First-principles data

Within r2SCAN+rVV10, Ta2C(01-11) (P-3m1) on top of ScNiSb(110) (F-43m) (remark: this method failed a lab check: work of separation) is found to have a separation work of 2.65 J/m2.

MgSe2(110) (Pa-3) on top of La2Zr2O7(110) (Fd-3m) was studied in r2SCAN+rVV10, where its separation work equals 0.58 J/m2, its d_min (film–substrate) equals 1.94 Å and its potential step due to the interface dipole equals 1.13 eV.